Calculated properties

Task: estimate the r²SCAN result for Li$_8$STe$_3$ (I4/mmm, no. 139).
Answer: volume 21 Å³/atom

Task: estimate the r²SCAN result for AsNa$_2$NbO$_6$ (Ima2, no. 46).
Answer: computed least direct gap 3.31 eV